| compound | symmetry | method | remark | alloy formation enthalpy from the I4/mmm parent compounds Ba$_{2}$Cu$_{2}$CoO$_{2}$S$_{2}$ and Ba$_{2}$Cu$_{2}$CoO$_{2}$Se$_{2}$ [meV atom⁻¹] |
|---|---|---|---|---|
| Co$_{2}$Cu$_{4}$Ba$_{4}$O$_{4}$SeS$_{3}$ | Amm2, no. 38 | hybrid DFT (HSE06) | doubtful: it includes the strain energy of another functional's geometry | 2.111 |